Simulation summary

| Compound | Space group | Case | Theory | Remark | Calculated band gap [eV] | lab value |
|---|---|---|---|---|---|---|
| orthorhombic NiHfSi3 | Cmmm, No. 65 | (010) face, t_film = 10.1 Å | HSE06 hybrid DFT | - | 0.00 | - |
| orthorhombic AuCs2P | Cmcm, No. 63 | - | HSE06 hybrid DFT | - | 1.40 | - |
| RuMgO4 | - | slab model of the (001) surface, ~8 Å thick ({101} of the parent tetragonal lattice), outermost O replaced by Se | DFT-LDA | - | 0.00 | - |
| AgZn2GaS4 | I-42m | (100) surface, 5.5 Å film | DFT (PBEsol) | - | 1.72 | - |
| orthorhombic Pt3Ti2 | Cmcm, No. 63 | (010) face, t_film = 9.5 Å | HSE06 hybrid DFT | - | 0.00 | - |
| tetragonal CuIr | P4/nmm, No. 129 | (001) face, t_film = 14.0 Å | r2SCAN+SOC | - | 0.00 | - |
| Pt2B | - | (10-11) film, about 10 Å thick, with Pd for the outermost Pt | HSE06 hybrid DFT | - | 0.00 | - |
| NiSiSe | - | slab model of the (100) surface, thickness ~8 Å, Te replacing the outermost Se atoms | r2SCAN meta-GGA | doubtful: so small a gap may close between the k-points | 0.06 | - |
| Pd6AgBi | P4/mmm | - | WC | - | 0.00 | - |
| rhombohedral PtBa2 | R-3m, No. 166 | (11-20) face, t_film = 9.0 Å | r2SCAN+SOC | - | 0.00 | - |
| orthorhombic Pt2La3Ca | Pmc2_1, No. 26 | (110) face, t_film = 13.0 Å | r2SCAN meta-GGA | - | 0.00 | - |
| trigonal Zn2Au2YSr | P-3m1, No. 164 | (11-20) face, t_film = 4.5 Å | vdW-DF2 | - | 0.00 | - |
| Ag4Cu | - | (001) film, about 9 Å thick ({111} on the underlying cubic axes), with Au for the outermost Ag | HSE06 hybrid DFT | - | 0.00 | - |
| PbPo | Fm-3m | (001) surface, 13.1 Å film | HSE12s | - | 1.09 | - |
| monoclinic CdPbOCl2 | P2_1/c, No. 14 | (010) face, t_film = 12.1 Å | DFT (PBEsol) | - | 3.34 | - |
| FePtNi4 | P2/m | - | HSE06 hybrid DFT | - | 0.00 | - |
| Co3Si | Cmcm | (010) surface, 11.0 Å film | HSE06 hybrid DFT | - | 0.00 | bulk Co3Si (phase not stated): band gap = 0 eV (metallic, no gap) |
| YI3 | R-3 | sheet, 2 layers | HSE06+D3 | - | 4.03 | - |
| orthorhombic ordered Sr0.5Ca1.5Ge | Pmc2_1, No. 26 | - | HSE06 hybrid DFT | - | 0.81 | - |
| tetragonal TaZrSi | P4/nmm, No. 129 | - | HISS | - | 0.00 | - |
| eta-Sn4Au | Ccce, No. 68 | (010) face, t_film = 5.9 Å | HSE06 hybrid DFT | - | 0.00 | - |
| CaMgS2 | Cmcm | (001) surface, 10.9 Å film | HSE06 hybrid DFT | - | 4.15 | - |
| orthorhombic SrRbCl3 | Pnma, No. 62 | (001) face, t_film = 7.6 Å | HSE06 hybrid DFT | - | 5.81 | - |
| RhPt8 | I4/mmm | - | vdW-DF-C09 | - | 0.00 | - |